First-principles data

Within r2SCAN+rVV10, La2ScAlO6 (C2/m) is found to have a calculated band gap E_g of 4.46 eV.
Sn2SSe (Pmn21) was studied in GW (G0W0 from PBE), where its calculated band gap E_g equals 0.85 eV.
In the lab, unstrained LiNbO3 (R3c) shows a band gap of 4.0 eV (approximate). ferroelectric lithium niobate (uniaxial [11-20] strain of -2%) was studied in PBE0@PBE, where its calculated band gap E_g equals 6.10 eV.
Within DFT (PBEsol), Ti2Ga (P63/mmc) (at 5 GPa) is found to have a calculated band gap E_g of 0.00 eV.
Within HSE06@PBE, In7Te10 (R32) is found to have a calculated band gap E_g of 1.65 eV.
Within DFT (PBEsol), MgSc2HfO6 (P-3m1) is found to have a calculated band gap E_g of 3.11 eV.
Within B3LYP, Li2SbBiO6 (R3) is found to have a calculated band gap E_g of 3.53 eV.
ZrCl4 (P2/c) was studied in GW (G0W0 from PBE), where its calculated band gap E_g equals 5.92 eV.
Within DFT (PBEsol), cubic perovskite cesium strontium fluoride is found to have a calculated band gap E_g of 6.30 eV.
An ultrathin sheet of Bi2InSbTe6 was studied in DFT (PBE), where its calculated band gap E_g equals 0.59 eV.
Measurements on SiC (P63mc) find a band gap of 3.2 eV (2H). wurtzite silicon carbide (input structure: wurtzite (B4)) was studied in r2SCAN meta-GGA, where its calculated band gap E_g equals 2.69 eV.
Within DFT (PBE), a sheet of CaPb3I8 is found to have a calculated band gap E_g of 2.74 eV.
Within r2SCAN meta-GGA, NbBi2O6 (Pbca) (at 5 GPa) is found to have a calculated band gap E_g of 0.00 eV.
Within GW (G0W0 from PBE), Al3PAsSb (P3m1) is found to have a calculated band gap E_g of 1.11 eV.
Sn2Si3C2Ge3 (R3m) (+2.4% (0001) biaxial strain, out-of-plane dimension fixed) was studied in DFT (PBE), where its calculated band gap E_g equals 0.00 eV.
When MgTe (β, wurtzite, P63mc) at ambient pressure is measured, the band gap is 3.49 eV (direct). wurtzite magnesium telluride (P63mc) (at 4 GPa) was studied in DFT-LDA, where its calculated band gap E_g equals 2.70 eV.